Computed values

With r2SCAN+D3(BJ), we obtain for lanthanum replacing tantalum (La_Ta) in TaWS4 in No. 187 (1 in 4) a near-Fermi-level density of states (DOS, window half-width ≈ 0.4 eV) of 0.227 states/eV per atom.

Calculations on an atomically thin sheet of Hf2SSe3 in No. 12 (2 layers) with PBE+D3(BJ) yield a cleavage energy of 0.44 J m-2.

With RPBE, we obtain for TaSiC2 in No. 160 a computed bandgap of 0.00 eV.

Calculations on Pb5S4Se(100) surface in No. 12 (18.5 Å film) with MACE-MPA-0 (machine-learned potential) yield a γ_surf of 0.29 J m-2.

Calculations on Ti3Mo3Co7 in No. 160 with DFT (LDA) yield a near-Fermi-level density of states (DOS, window half-width ≈ 0.4 eV) of 1.348 states/eV per atom.

Calculations on marcasite-type CuSe2(100) surface (5.0 Å film) with optB88-vdW yield a vacuum work function of 5.23 eV.

Calculations on ScTaS6 in No. 6 with r2SCAN+D3(BJ) yield a computed bandgap of 0.00 eV.

With DFT (r2SCAN), we obtain for CdZnS2(11-20) surface in No. 156 (7.9 Å film) a conduction band minimum below the vacuum level of 3.77 eV.

With DFT (PBEsol), we obtain for Sn2S3Se in No. 166 a C44 of 24.17 GPa, a Voigt-Reuss-Hill Poisson ratio ν_VRH of 0.235, a longitudinal wave speed c_L in a polycrystal of 3.933 km s⁻¹, a S-wave velocity of the polycrystalline material of 2.313 km s⁻¹ and an elastic-constant Debye temperature T_D of 264.8 K.

With DFT (LDA), we obtain for Se substituting for O in Hf3O in R-3c (1 in 8) (remark: doubtful: it includes the strain energy of another functional's geometry) a substitution energy E_sub of 6.10 eV.

Calculations on B3PAsSb(11-20) surface in No. 156 (6.8 Å film) with DFT (LDA) yield a conduction band minimum below the vacuum level of 5.06 eV.

Calculations on BeZnO2(11-20) surface in No. 156 (7.4 Å film) with PW91 (remark: doubtful: it includes the strain energy of another functional's geometry) yield a γ_surf of 0.82 J m-2.